{"compound": "europium yttrium tantalum oxide Eu2YTaO6", "space_group": "R-3", "method": "r2SCAN+U, with Eu²⁺ and U = 5 eV", "position of the lowest empty 4f level by r2SCAN+U [eV]": 12.9, "position of the highest filled 4f level by r2SCAN+U [eV]": 2.1}
{"compound": "Eu2IBrF2", "space_group": "P4/nmm", "method": "r2SCAN+U, with Eu²⁺ and U = 5 eV", "position of the lowest empty 4f level by r2SCAN+U [eV]": 11.5, "position of the highest filled 4f level by r2SCAN+U [eV]": 0.9}
{"compound": "CaEu4Cl4F6", "space_group": "I4/mmm", "method": "r2SCAN+U, with Eu²⁺ and U = 5 eV", "position of the lowest empty 4f level by r2SCAN+U [eV]": 13.5, "position of the highest filled 4f level by r2SCAN+U [eV]": 2.8}
{"compound": "europium(II) telluride (EuTe)", "space_group": "F-43m", "method": "r2SCAN+U, with Eu²⁺ and U = 5 eV", "position of the lowest empty 4f level by r2SCAN+U [eV]": 10.3, "position of the highest filled 4f level by r2SCAN+U [eV]": -0.1}
{"compound": "calcium europium telluride CaEu2Te3", "space_group": "P-3m1", "method": "r2SCAN+U, with Eu²⁺ and U = 5 eV", "position of the lowest empty 4f level by r2SCAN+U [eV]": 9.4, "position of the highest filled 4f level by r2SCAN+U [eV]": -0.9}
{"compound": "perovskite LiEuH3", "method": "r2SCAN+U, with Eu²⁺ and U = 5 eV", "position of the lowest empty 4f level by r2SCAN+U [eV]": 8.8, "position of the highest filled 4f level by r2SCAN+U [eV]": -1.4}
{"compound": "EuPO3", "space_group": "P-3m1", "method": "r2SCAN+U, with Eu²⁺ and U = 5 eV", "position of the lowest empty 4f level by r2SCAN+U [eV]": 11.8, "position of the highest filled 4f level by r2SCAN+U [eV]": 1.1}
{"compound": "europium zinc hydride EuZnH4", "space_group": "I41/a", "method": "r2SCAN+U, with Eu²⁺ and U = 5 eV", "position of the lowest empty 4f level by r2SCAN+U [eV]": 10.8, "position of the highest filled 4f level by r2SCAN+U [eV]": 0.4}
{"compound": "Eu2(CO3)F2", "space_group": "Fmm2", "method": "r2SCAN+U, with Eu²⁺ and U = 5 eV", "position of the lowest empty 4f level by r2SCAN+U [eV]": 12.9, "position of the highest filled 4f level by r2SCAN+U [eV]": 2.1}
{"compound": "Eu2PO3N", "space_group": "P-1", "method": "r2SCAN+U, with Eu²⁺ and U = 5 eV", "position of the lowest empty 4f level by r2SCAN+U [eV]": 11.4, "position of the highest filled 4f level by r2SCAN+U [eV]": 1.0}
{"compound": "europium lutetium copper sulfide EuLuCuS3", "space_group": "Cmcm", "method": "r2SCAN+U, with Eu²⁺ and U = 5 eV", "position of the lowest empty 4f level by r2SCAN+U [eV]": 9.5, "position of the highest filled 4f level by r2SCAN+U [eV]": -0.7}
{"compound": "Eu2Pd4PtAu", "space_group": "P4/mmm", "method": "r2SCAN+U, with Eu²⁺ and U = 5 eV", "position of the lowest empty 4f level by r2SCAN+U [eV]": 9.3, "position of the highest filled 4f level by r2SCAN+U [eV]": -0.4}
{"compound": "EuGaBS4", "space_group": "I222", "method": "r2SCAN+U, with Eu²⁺ and U = 5 eV", "position of the lowest empty 4f level by r2SCAN+U [eV]": 10.8, "position of the highest filled 4f level by r2SCAN+U [eV]": 0.2}
{"compound": "Eu(PF6)F", "space_group": "R3", "method": "r2SCAN+U, with Eu²⁺ and U = 5 eV", "position of the lowest empty 4f level by r2SCAN+U [eV]": 14.0, "position of the highest filled 4f level by r2SCAN+U [eV]": 2.9}
{"compound": "lithium europium bromide LiEuBr3", "space_group": "Pnma", "method": "r2SCAN+U, with Eu²⁺ and U = 5 eV", "position of the lowest empty 4f level by r2SCAN+U [eV]": 11.4, "position of the highest filled 4f level by r2SCAN+U [eV]": 0.8}
{"compound": "NaEuBO3", "space_group": "C2/m", "method": "r2SCAN+U, with Eu²⁺ and U = 5 eV", "position of the lowest empty 4f level by r2SCAN+U [eV]": 12.4, "position of the highest filled 4f level by r2SCAN+U [eV]": 1.8}
{"compound": "Eu2SiO4", "space_group": "P21", "method": "r2SCAN+U, with Eu²⁺ and U = 5 eV", "position of the lowest empty 4f level by r2SCAN+U [eV]": 12.8, "position of the highest filled 4f level by r2SCAN+U [eV]": 2.4}
{"compound": "europium(II) sulfate (EuSO4)", "space_group": "F-43m", "method": "r2SCAN+U, with Eu²⁺ and U = 5 eV", "position of the lowest empty 4f level by r2SCAN+U [eV]": 11.9, "position of the highest filled 4f level by r2SCAN+U [eV]": 0.7}
{"compound": "Eu3(OH)F5", "space_group": "Cm", "method": "r2SCAN+U, with Eu²⁺ and U = 5 eV", "position of the lowest empty 4f level by r2SCAN+U [eV]": 13.9, "position of the highest filled 4f level by r2SCAN+U [eV]": 3.3}
{"compound": "CaEu2H4Br2", "space_group": "I4/mmm", "method": "r2SCAN+U, with Eu²⁺ and U = 5 eV", "position of the lowest empty 4f level by r2SCAN+U [eV]": 10.9, "position of the highest filled 4f level by r2SCAN+U [eV]": 0.6}
{"compound": "Eu3Si2Se6", "space_group": "C2/m", "method": "r2SCAN+U, with Eu²⁺ and U = 5 eV", "position of the lowest empty 4f level by r2SCAN+U [eV]": 10.6, "position of the highest filled 4f level by r2SCAN+U [eV]": 0.2}
{"compound": "Eu2Pd5AuH", "space_group": "Ima2", "method": "r2SCAN+U, with Eu²⁺ and U = 5 eV", "position of the lowest empty 4f level by r2SCAN+U [eV]": 9.4, "position of the highest filled 4f level by r2SCAN+U [eV]": -0.6}
{"compound": "EuSeO3", "space_group": "Ama2", "method": "r2SCAN+U, with Eu²⁺ and U = 5 eV", "position of the lowest empty 4f level by r2SCAN+U [eV]": 12.9, "position of the highest filled 4f level by r2SCAN+U [eV]": 2.1}
{"compound": "europium fluorobromide (EuBrF)", "space_group": "R-3m", "method": "r2SCAN+U, with Eu²⁺ and U = 5 eV", "position of the lowest empty 4f level by r2SCAN+U [eV]": 12.3, "position of the highest filled 4f level by r2SCAN+U [eV]": 1.8}